Calculated properties

- aqueous species NbO(C2H4NO2)(OH)3⁻, distorted octahedral, singlet, ligand bound by 1 amine N and 1 carboxyl O; ligand, in any protonation state: glycinate: ωB97M-V/SMD//B3LYP-D4 with no outer waters IAO charge on Nb 1.79 e, intrinsic atomic orbital charge on the glycinate ligand -0.56 e, IAO group charge averaged over the hydroxide ligands -0.50 e, q_IAO(O_oxo) -0.74 e, net atomic charge of the most positive H from IAO population analysis 0.400 e
- gas-phase reaction HfCp2Cl2 + cyclo[CH2SiH2CH2SiH2] → Hf(CH2SiH2CH2SiH2Cl)Cp2Cl, second reactant: a molecular model of a carbosilane ring of two Si; surface modeled: a low-k organosilicate: transition-state theory with Eckart tunneling on ωB97M-V//ωB97X-D3(BJ) (remark: not checked against measurements; another of the model's groups binds in the highest saddle, which may lie too low) decadic logarithm of the reaction rate constant in cm³ per molecule per second at 100 °C in the high-pressure limit -38.6, decadic logarithm of the reaction rate constant in cm³ per molecule per second at 200 °C in the high-pressure limit -33.9, decadic logarithm of the reaction rate constant in cm³ per molecule per second at 300 °C in the high-pressure limit -30.7, decadic logarithm of the reaction rate constant in cm³ per molecule per second at 400 °C in the high-pressure limit -28.5
- zircon (ZrSiO4), H in an interstitial position, charge -1, atom: O with 1 Si at 1.71 Å and 2 Zr at 2.14 to 2.26 Å, 3.3 Å from the defect: PBEsol ΔSCF on r²SCAN geometries (remark: such values missed their lab check) O 1s core-electron binding energy shift (ΔCEBE) relative to the pristine lattice -0.86 eV
- RuAl (ruthenium aluminide) (space group Pm-3m): PBEsol + non-self-consistent spin-orbit coupling on rescaled r²SCAN geometries (remark: not checked against measurements) ballistic conductance per cross-sectional area of the bulk crystal for [10-1] transport at 300 K 1.34 ×10¹⁵ S/m²
- gas-phase reaction TiCl4 → TiCl3 + Cl: ωB97M(2)//PBE0-D3(BJ) enthalpy change for the reaction at 298 K 378.0 kJ/mol
- aqueous cleavage of the Si-O bond of Si(OH)2F-OSi(OH)3 (a cluster model of SiO2) by water (helped by NH4⁺), 3 further explicit waters, etchant at 1 mol/L, associative path: LC-ωPBE-D3(BJ)/SMD//B3LYP-D4 (remark: this method missed its lab check; in ωB97M-V/SMD it lies below a neighboring minimum, so is no barrier from that side) ΔG_TS4 relative to the sum of the isolated reactants (Si-O scission, T = 25 °C) 54.5 kJ/mol
- Si–Si bond cleavage in the silicon cluster model Si(OH)3-SiH3 by HF with HCl in aqueous solution, 3 further explicit waters, etchant at 1 mol/L, its parts already together, associative path: PBE0-D3(BJ)/SMD//B3LYP-D4 (remark: this method missed its lab check) free energy of the pre-reaction complex with respect to the isolated reactants at 25 °C 12.5 kJ/mol, G(TS1) − G(separated reactants) for Si–F bond formation with H transfer at 25 °C 65.5 kJ/mol, Gibbs energy of the addition intermediate at 25 °C measured from the isolated reactants 45.3 kJ/mol, relative Gibbs energy of TS2 at 25 °C (Si-Si bond cleavage and 2 H transfers, separated reactants = 0) 95.7 kJ/mol, relative Gibbs energy of the post-reaction complex (25 °C, separated reactants as zero) -99.5 kJ/mol
- clean GaN(10-10) surface with an adsorbed Mn_6 cluster, lowest form found, unreacted with the surface: HSE06+D3(BJ)//r²SCAN+rVV10 (remark: the same calculation in r2SCAN+rVV10 missed its lab check; a larger cell may hold a lower, longer shape; the flat form isn't level) cluster binding energy per atom vs. separated adatoms on the surface (positive = bound) 0.31 eV, mean adsorption energy per atom relative to free atoms (positive = exothermic) 2.55 eV, dissociation energy into adsorbed 4-atom and 2-atom clusters 1.16 eV
- Si–N bond cleavage by H2O, aided by H2PO4⁻(aq), in the Si(NHSiH3)3-NH2 cluster model of silicon nitride, 3 further explicit waters, etchant at 1 mol/L, associative path: ωB97M-V/SMD//B3LYP-D4 (remark: this method missed its lab check; ωB97M-V's Si-N barriers are far below those from measured etch rates) contribution of the gas-phase electronic energy to Δ‡G at T = 25 °C 3.7 kJ/mol, continuum solvation contribution to ΔG‡ at 25 °C 64.2 kJ/mol, ΔZPE‡ at 25 °C -11.4 kJ/mol, thermal enthalpy term in the activation free energy at 25 °C -3.6 kJ/mol, −TΔS contribution to ΔG‡ at 25 °C 6.5 kJ/mol
- amorphous In-Ga-Zn oxide (In:Ga:Zn = 1:2:1), Zn atom (bonded to 4 O at 1.93 to 2.05 Å), defect-free, quenched sample 3: HSE06 on r²SCAN geometries (remark: such values missed their lab check; a learned potential made the glass) C_Q(⁶⁷Zn) 15.3 MHz
- parallel bilayer of SnS2 on GaS midway between AbbA BcA and AbbA CaB stacking, sites lettered from the bottom, anions in capitals, strained to a common lattice: LDA (remark: not checked against measurements) stacking energy relative to AbbA BcA 17.01 meV per unit cell, interlayer spacing d (between the facing atomic planes) 3.077 Å, electrostatic potential jump from the vacuum below to the vacuum above -38.4 mV
- a-HfO2 slab with 6.7 surface OH per nm², (cyclopentadienyl)tris(dimethylamido)hafnium adsorbed on a full inhibitor layer of butylamine (bound by BuNH2 + OH* → C4H10N* + H2O; 4.2 per nm²), less one molecule per cell,, 1.19 nm² cell: transition-state theory on HSE06-D3(BJ)//r²SCAN+rVV10 (remark: not checked against measurements; one patch of a glass that a learned potential made; with estimated vibrations) Arrhenius E_a for molecular desorption at 250 °C 0.74 eV, log10 of the rate constant for non-dissociative desorption in s⁻¹ at 150 °C 10.3, log10 of the rate constant for non-dissociative desorption in s⁻¹ at 250 °C 12.0, log10 of the rate constant for non-dissociative desorption in s⁻¹ at 350 °C 13.1
- Si on N's site in free-standing monolayer h-BN: rev-vdW-DF2 (remark: depends on the cell's size; a lower bound, as the guest's own compounds aren't counted; not checked against measurements) formation energy of the neutral defect under B-rich conditions, with μ_Si referenced to diamond-structure Si 4.96 eV, formation energy of the neutral defect under N-rich conditions, with μ_Si referenced to diamond-structure Si 7.51 eV
- unsupported 5-cation-layer ZrO2 (-111) slab cleaved from the monoclinic P21/c phase, with 5 H2O taken up on each face per 44 Å² cell: r²SCAN on r²SCAN+rVV10 geometries (remark: the same calculation in r2SCAN+rVV10 missed its lab check) surface energy σ (mean of both faces, relative to the crystal and free H2O at 0 K) -0.68 J/m², ΔE per adsorbed H2O with respect to the clean film (negative when adsorption is favored) -1.011 eV
- amorphous InGaZnO4 surface with OH at an areal density of 6.9 nm⁻², Cl atom (bonded to Ta, and to Zn of the surface) of intact adsorbed TaCl5, coverage 0.86 per nm²: PBEsol ΔSCF on r²SCAN+rVV10 geometries (remark: its lab check passed, but had no case like this; one small patch, and a learned potential made the glass; the surface is metastable, as it has a lower form; at best metastable, as a reacted form is lower; a bond of the surface opens) Cl 2p3/2 binding energy (referenced to the vacuum level of the adsorbate-free surface, calibrated to one measured line) 203.68 eV
- H atom transfer from adsorbed CHCHC to the Al-terminated Al3Ti(110) surface, leaving CCHC*: harmonic transition-state theory on optB88-vdW//rev-vdW-DF2 (remark: the same calculation in rev-vdW-DF2 missed its lab check on barriers) log10 k_f(200 °C) in s⁻¹ 3.3, log10 k_f(300 °C) in s⁻¹ 5.0, log10 k_f(400 °C) in s⁻¹ 6.3, common logarithm of the rate constant of the back reaction in s⁻¹ per site, at 300 °C and unit coverages 6.0
- the transition state of the gas-phase reaction Hf(MeCp)2(CH3)2 + cyclo[NHSiH2NHSiH2] → Hf(cyclo[NSiH2NHSiH2])(MeCp)2(CH3) + CH4, singlet path; second reactant: a molecular model of a silazane ring of two Si; surface modeled: silicon nitride: ωB97X-D3(BJ) breaking Hf–C bond length 2.62 Å, Mayer bond order of the breaking Hf–C bond 0.66, breaking H–N bond length 1.21 Å, Mayer bond order of the breaking H–N bond 0.37, Hf-N distance (forming bond) 2.30 Å, Mayer bond order (MBO) of the Hf–N bond being formed 0.47
- the aqueous cleavage of the Si-O bond of Si(OH)2F-OSiH3 (a cluster model of SiO2) by H3PO4, 3 further explicit waters, etchant at 1 mol/L, associative path: PBE0-D3(BJ)/SMD//B3LYP-D4 (remark: this method missed its lab check) activation free energy at 25 °C (largest rise from the reactants or any earlier minimum) 65.3 kJ/mol, lg(k/s⁻¹) per bond from Eyring theory at 25 °C and c(etchant) = 1 mol/L 1.4
- the gas-phase protolysis MoOCl4 + H2O2 → MoO(OOH)Cl3 + HCl: transition-state theory with Eckart tunneling on ωB97M-V//ωB97X-D3(BJ) (remark: this method missed its lab check on rates) log10(k_∞/k_coll) at 100 °C -8.5, log10(k_∞/k_coll) at 200 °C -7.8, log10(k_∞/k_coll) at 300 °C -7.3, log10(k_∞/k_coll) at 400 °C -6.9
- amorphous SiO2 surface with Si-CH3 species at an areal density of 4.1 nm⁻², Cl atom (bonded to Hf; Cl-Hf 2.40 Å; one of 2 alike) of intact adsorbed HfCl4, coverage 0.69 per nm²: PBEsol ΔSCF on r²SCAN+rVV10 geometries (remark: its lab check passed, but had no case like this; one small patch, and a learned potential made the glass; at best metastable, as a reacted form is lower) Cl 2p3/2 binding energy (referenced to the vacuum level of the adsorbate-free surface, calibrated to one measured line) 203.21 eV
- a 4-layer stack of WS2 in AbA BcB CaC AcA stacking, sites lettered from the bottom, anions in capitals: LDA (remark: not checked against measurements) interlayer distance between the facing atomic planes of layers 1 and 2 from the bottom 2.936 Å, interlayer distance between the facing atomic planes of layers 2 and 3 from the bottom 2.940 Å, interlayer distance between the facing atomic planes of layers 3 and 4 from the bottom 2.942 Å
- cleavage of the Al–O bond by H3PO4 in water for the Al(OH)2(H2O)-OAl(OH)2(H2O) cluster model of Al2O3, 3 further explicit waters, etchant at 1 mol/L, a path on which the metal first binds the new group: LC-ωPBE-D3(BJ)/SMD//B3LYP-D4 (remark: this method missed its lab check; the metal has fewer neighbors than in many solids, so may react far more easily than its film; the metal may hold too few waters; ωB97M-V's barriers on metals are below measured ones; forms with a further bridge, which can be much lower, were left out) activation free energy at 25 °C (largest rise from the reactants or any earlier minimum) 50.8 kJ/mol, lg(k/s⁻¹) per bond from Eyring theory at 25 °C and c(etchant) = 1 mol/L 3.9
- 4H-SiC with SiO2 films on its polar faces, Si atom (bonded to 4 C at 1.84 to 1.92 Å; bonded to the added C; 3.2 Å into the 4H-SiC from the interface at the Si face (0001) of 4H-SiC) at interstitial C (charge +1; spin moment 1 μB; 4.3 Å into the 4H-SiC from the interface at the Si face (0001) of 4H-SiC) in a stack: r²SCAN ΔSCF on HSE06 geometries (remark: atoms' shifts narrowly missed their lab check; one small model of the interface; the mean of any spin-split line; the frozen core made Si's shifts 12% too large in test molecules) Si 2p core-level shift (CLS) referenced to the same atom in the defect-free cell 0.84 eV
- clean Cu(111), HfCl4 adsorbed on a full inhibitor layer of 3-hexyne (bound by hexyne → C6H9* + ½ H2; 2.7 per nm²), 1.48 nm² cell: rev-vdW-DF2//r²SCAN+rVV10 (remark: not checked against measurements; the inhibitors move aside, over an unknown barrier) energy change on adsorption of the intact molecule (negative if bound) -0.65 eV